First-principles data

| compound | symmetry | system | method | remark | result |
|---|---|---|---|---|---|
| Ge3Si13 | P1 | holes | r2SCAN + spin-orbit coupling | The undoped crystal's own electrons and holes change the coefficient by 10 μV/K or more up to 10¹⁹ per cm³ at 900 K, and the second set's often at heavier doping and lower temperature too. Those values hang on the gap, and on giving electrons and holes the same relaxation time. r2SCAN usually makes a gap too narrow. HSE06 gives these bands a gap of 1.07 eV | peak thermoelectric power factor per relaxation time at 300 K 14 ×10¹⁰ W/(m K² s); peak thermoelectric power factor per relaxation time at 600 K 37 ×10¹⁰ W/(m K² s); peak thermoelectric power factor per relaxation time at 900 K 59 ×10¹⁰ W/(m K² s) |
| TaSbO4 | Pnna | electrons in the conduction band | r2SCAN + spin-orbit coupling | - | peak thermoelectric power factor per relaxation time at 300 K 17 ×10¹⁰ W/(m K² s); peak thermoelectric power factor per relaxation time at 600 K 35 ×10¹⁰ W/(m K² s); peak thermoelectric power factor per relaxation time at 900 K 47 ×10¹⁰ W/(m K² s) |
| Sn2Hg3Cs2S8 | P-1 | electrons in the conduction band | HSE06 + spin-orbit coupling | - | peak thermoelectric power factor per relaxation time at 300 K 2.4 ×10¹⁰ W/(m K² s); peak thermoelectric power factor per relaxation time at 600 K 6.7 ×10¹⁰ W/(m K² s); peak thermoelectric power factor per relaxation time at 900 K 12 ×10¹⁰ W/(m K² s) |
| TbSb | Fm-3m | electrons in the conduction band | r2SCAN + spin-orbit coupling | The undoped crystal's own electrons and holes change the coefficient by 10 μV/K or more up to 10²⁰ per cm³ at 300 K, up to 10²¹ at 600 K and up to 10²¹ at 900 K, and the second set's often at heavier doping and lower temperature too. Those values hang on the overlap, and on giving electrons and holes the same relaxation time. r2SCAN can close a real gap. In the DFT code and without spin-orbit coupling, HSE06 gives these bands no gap | peak thermoelectric power factor per relaxation time at 300 K 1.4 ×10¹⁰ W/(m K² s); peak thermoelectric power factor per relaxation time at 600 K 5.4 ×10¹⁰ W/(m K² s); peak thermoelectric power factor per relaxation time at 900 K 12 ×10¹⁰ W/(m K² s) |
| Ag2BeSnSe4 | I-4 | electrons | HSE06 + spin-orbit coupling | - | peak thermoelectric power factor per relaxation time at 300 K 2.6 ×10¹⁰ W/(m K² s); peak thermoelectric power factor per relaxation time at 600 K 8.9 ×10¹⁰ W/(m K² s); peak thermoelectric power factor per relaxation time at 900 K 17 ×10¹⁰ W/(m K² s) |
| AgCuCdGeSe4 | I-4 | electrons | r2SCAN + spin-orbit coupling | The undoped crystal's own electrons and holes change the coefficient by 10 μV/K or more up to 10¹⁸ per cm³ at 600 K and up to 10¹⁹ at 900 K, and the second set's often at heavier doping and lower temperature too. Those values hang on the gap, and on giving electrons and holes the same relaxation time. r2SCAN usually makes a gap too narrow. HSE06 gives these bands a gap of 0.76 eV | highest power factor normalised by the relaxation time at 600 K with a Seebeck coefficient of magnitude no less than 100 microvolts per K 2.2 ×10¹⁰ W/(m K² s); highest power factor normalised by the relaxation time at 900 K with a Seebeck coefficient of magnitude no less than 100 microvolts per K 6.5 ×10¹⁰ W/(m K² s) |
| ZnBaAs2O7 | P2_1/c | electrons in the conduction band | HSE06 + spin-orbit coupling | - | peak thermoelectric power factor per relaxation time at 300 K 2.7 ×10¹⁰ W/(m K² s); peak thermoelectric power factor per relaxation time at 600 K 7.7 ×10¹⁰ W/(m K² s); peak thermoelectric power factor per relaxation time at 900 K 14 ×10¹⁰ W/(m K² s) |
| orpiment (As2S3) | P2_1/c | hole transport | r2SCAN + spin-orbit coupling | - | peak thermoelectric power factor per relaxation time at 300 K 8.2 ×10¹⁰ W/(m K² s); peak thermoelectric power factor per relaxation time at 600 K 18 ×10¹⁰ W/(m K² s); peak thermoelectric power factor per relaxation time at 900 K 25 ×10¹⁰ W/(m K² s) |